We ran r²SCAN+U on FeLa2LiO6 in I-42m and found that its crystal density is 5.03 g cm⁻³ and its energy relative to competing phases is 246 meV atom⁻¹.
When ZrCe2O6 in Ccce is calculated with r2SCAN meta-GGA, the crystal density is 6.72 g cm⁻³, the energy relative to competing phases is 35 meV atom⁻¹ and the cohesion energy is 7.10 eV/atom.
We ran r²SCAN+rVV10 on CuPdBa in Imma and found that its crystal density is 8.27 g cm⁻³, its energy relative to competing phases is 115 meV atom⁻¹, its cohesion energy is 3.86 eV/atom and its DOS at E_F is 0.30 per eV per atom.
We ran r2SCAN meta-GGA on Zn3Li4S5 in I-4m2 and found that its crystal density is 3.06 g cm⁻³, its energy relative to competing phases is 43 meV atom⁻¹ and its cohesion energy is 3.33 eV/atom.
We ran r2SCAN meta-GGA on N-niobium pentoxide in C2/m and found that its crystal density is 4.46 g cm⁻³, its energy relative to competing phases is -71 meV atom⁻¹ and its cohesion energy is 6.73 eV/atom. In the lab, Nb2O5 (phase not stated) shows a density of 4.5 g/cm³ and a cohesive energy of 6.85 eV per atom (atomization enthalpy at 298 K, from measured heats, thermochemical cycle).
We ran r²SCAN+U on NiAl2TiO6 in R3 and found that its crystal density is 4.59 g cm⁻³ and its energy relative to competing phases is 38 meV atom⁻¹.
We ran r²SCAN+rVV10 on HgZn4BeTe6 in C222 and found that its crystal density is 6.10 g cm⁻³ and its cohesion energy is 2.65 eV/atom.
We ran r2SCAN meta-GGA on Al4Ni3O9 in Cm and found that its crystal density is 4.75 g cm⁻³, its energy relative to competing phases is 37 meV atom⁻¹ and its cohesion energy is 5.85 eV/atom.
When GaCuCs2As2 in P4_2/m is calculated with r²SCAN+rVV10, the crystal density is 4.92 g cm⁻³, the energy relative to competing phases is 67 meV atom⁻¹ and the cohesion energy is 2.96 eV/atom.
When SrCu4Al in Cmmm is calculated with r2SCAN meta-GGA, the crystal density is 6.22 g cm⁻³, the energy relative to competing phases is 39 meV atom⁻¹, the cohesion energy is 3.63 eV/atom and the DOS at E_F is 0.45 per eV per atom.
We ran r2SCAN meta-GGA on wurtzite beryllium sulfide and found that its crystal density is 2.36 g cm⁻³, its energy relative to competing phases is 8 meV atom⁻¹ and its cohesion energy is 4.59 eV/atom. In experiments on BeS (F-43m), the cohesive energy is 824 kJ/mol (heats of formation). In experiments on BeS (ZnS type, F-43m), the density is 2.36 g/cm³.
When Al6ON5Cl in Cc is calculated with r²SCAN+rVV10, the crystal density is 3.00 g cm⁻³, the energy relative to competing phases is 149 meV atom⁻¹ and the cohesion energy is 5.66 eV/atom.
We ran r2SCAN meta-GGA on pyrochlore Ru2Tl2O7 and found that its crystal density is 9.00 g cm⁻³, its energy relative to competing phases is -6 meV atom⁻¹ and its cohesion energy is 4.37 eV/atom.
We ran r²SCAN+rVV10 on Be2Se3 in Pnma (without spin polarization) and found that its crystal density is 4.36 g cm⁻³ and its cohesion energy is 3.81 eV/atom.
When Ga2Mg21Ca11Na2O36 in P-3m1 is calculated with PBE0, the crystal density is 3.68 g cm⁻³ and the energy relative to competing phases is 98 meV atom⁻¹.
We ran r2SCAN meta-GGA on orthorhombic lanthanum vanadite and found that its crystal density is 6.56 g cm⁻³, its energy relative to competing phases is -52 meV atom⁻¹ and its cohesion energy is 6.72 eV/atom.